Ge in No. 194, Hf-on-Ge substitutional defect at the (0001)-plane I3 (T2) SF, charge 0, relative to its site in the bulk
functional: PBEsol on rescaled r2SCAN geometries (VASP)
remark: not checked against measurements
E_seg (hexagonal stacking, 1.2 Å from the fault midplane): 0.107 eV
relative energy of the site with local cubic stacking at a distance of 2.1 Å from the middle of the fault: 0.162 eV
E_seg (hexagonal stacking, 5.3 Å from the fault midplane): 0.088 eV